{"compound": "an O vacancy in amorphous In-Ga-Zn oxide (In:Ga:Zn = 2:3:1)", "system": "174-atom sample no. 5", "method": "DD-PBE0", "remark": "a learned potential made the glass; not checked against measurements", "long-range migration barrier from the deepest site (charge +2) [eV]": 1.56}
{"compound": "interstitial H in a-InGaZnO4 at a reduced density of 5.24 g/cm³", "system": "mean value over samples", "method": "HISS", "remark": "a learned potential made the glass; the activation energy is too high, to judge by measurements", "long-range migration barrier from the deepest site (charge +1) [eV]": 1.48}
{"compound": "interstitial H in amorphous In-Ga-Zn-O with an In:Ga:Zn atomic ratio of 3:1:1", "system": "number of atoms: 168, sample index: 8", "method": "r2SCAN", "remark": "a learned potential made the glass; the activation energy is too high, to judge by measurements", "long-range migration barrier from the deepest site (charge +1) [eV]": 1.51}
{"compound": "O-vacancy defect in a-In-Ga-Zn-O of metal composition In:Ga:Zn = 1:4:1 (atomic)", "system": "number of atoms: 174, sample index: 7", "method": "DD-PBE0", "remark": "a learned potential made the glass; not checked against measurements", "long-range migration barrier from the deepest site (charge +2) [eV]": 1.67}
{"compound": "hydrogen interstitial (H_i) in amorphous Ga2O3", "system": "number of atoms: 180, sample index: 4", "method": "r2SCAN", "remark": "a learned potential made the glass; the activation energy is too high, to judge by measurements", "long-range migration barrier from the deepest site (charge +1) [eV]": 1.22}